First-principles data

ZrFeSi2 in Pbam
functional: r²SCAN
largest atomic moment: 2.10 μB
magnetisation: 0.00 T
size of the spin polarisation at Fermi level: 0.00 %
lead of parallel spins over the best other order: -14 meV per magnetic atom

Li3As4O12 in P-1, (001) surface
functional: r²SCAN+rVV10
semilocal ionisation energy: 9.62 eV
semilocal electron affinity: 6.47 eV

CuBeGaSe3 in Cc, (010) surface
functional: r²SCAN+rVV10
ionization energy: 5.16 eV

SbS2 in C2/m
functional: the study of doping limits (r²SCAN+rVV10, against HSE06's band edges)
p-type doping limit above the valence-band top: 0.01 eV